Computed values

Formula, Space group, Method, Result
Ba2Au3Ga4Bi, No. 115, DFT-r2SCAN, 5p-projected electron count per Ba site in the occupied bands 6.0; EF-referenced center of mass of the occupied Ba 5p partial DOS -13.67 eV; 5d-projected electron count per Au site in the occupied bands 9.6; EF-referenced center of mass of the occupied Au 5d partial DOS -4.82 eV; 4s-projected electron count per Ga site in the occupied bands 1.5; EF-referenced center of mass of the occupied Ga 4s partial DOS -5.97 eV
La4CoInTe, No. 63, DFT-r2SCAN, 5s-projected electron count per In site in the occupied bands 1.3; EF-referenced center of mass of the occupied In 5s partial DOS -5.11 eV; 5p-projected electron count per In site in the occupied bands 2.4; EF-referenced center of mass of the occupied In 5p partial DOS -0.93 eV; 5s-projected electron count per Te site in the occupied bands 1.7; EF-referenced center of mass of the occupied Te 5s partial DOS -12.05 eV
Sr2MnBr6, P21/c, r2SCAN+U+rVV10, 3d-projected electron count per Mn site in the occupied bands 5.2; Mn 3d-band center vs. VBM (occupied states) -3.16 eV; 4p-projected electron count per Br site in the occupied bands 5.7; Br 4p-band center vs. VBM (occupied states) -1.94 eV
CsNaAgF6, C2, DFT-r2SCAN, 5p-projected electron count per Cs site in the occupied bands 6.0; Cs 5p-band center vs. VBM (occupied states) -5.07 eV; 4d-projected electron count per Ag site in the occupied bands 8.6; Ag 4d-band center vs. VBM (occupied states) -4.88 eV; 2p-projected electron count per F site in the occupied bands 5.6; F 2p-band center vs. VBM (occupied states) -2.42 eV